When MgCl2 (R-3m) is measured, the band gap is 9.2 eV. TASK predicts that MgCl2 (#136) has a calculated E_gap of 7.93 eV.
HISS predicts that Nb4B2SnSb (#187) (in the unit cell of Nb4B2SnAs) has a calculated E_gap of 0.00 eV.
HISS gives Ge2O (#164) a calculated E_gap of 0.00 eV.
In the lab, unstrained TaB (Cmcm) shows a band gap of 0 eV (a metal, no gap). mTASK predicts that TaB (Cmcm) (+0.75% uniaxial strain along [001]) has a calculated E_gap of 0.00 eV.
DD-RSH-CAM gives AlB4N5 (#82) a calculated E_gap of 6.12 eV.
HLE17 predicts that Cd4SSe3 (#6) has a calculated E_gap of 1.62 eV.
r²SCAN gives KAgPCl6 (#5) a calculated E_gap of 0.00 eV.
GGA-PBEsol gives Sr2AuO2I (#166) a calculated E_gap of 2.41 eV.
HSE12s gives TaWRu4Rh2 (#123) a calculated E_gap of 0.00 eV.
r²SCAN predicts that Rb2ScAgCl6 (#225) has a calculated E_gap of 3.56 eV.
When unstrained NiAl (CsCl structure, Pm-3m) is measured, the band gap is 0 eV (metallic, no gap). HSE gives B2 NiAl (#221) (+2% uniaxial deformation along [110], cell otherwise fixed) a calculated E_gap of 0.00 eV.
TPSSh gives LuScO2S (#99) a calculated E_gap of 4.00 eV.
DFT-LDA predicts that RuIrGe2 (#123) has a calculated E_gap of 0.00 eV.
HSE gives TaMoVCrC2 (#99) (-2% [110] uniaxial strain) a calculated E_gap of 0.00 eV.
HSE predicts that TiMo3 (Cmcm) (on the lattice of TiV3) has a calculated E_gap of 0.00 eV.
Experimentally, unstrained AgGaSe2 (I-42d) has a band gap of 1.83 eV (direct). TASK predicts that chalcopyrite AgGaSe2 (+0.8% [110] uniaxial strain) has a calculated E_gap of 1.50 eV.